{"formula": "La₄Al₃O₁₀", "sg": "I4/mmm", "xc": "r²SCAN+rVV10", "contrast of the reflectance between polarisations at 555 nm [points]": 1}
{"formula": "CaC₄O₄", "sg": "I4₁/amd", "xc": "r2SCAN", "volume [Å³/atom]": 14}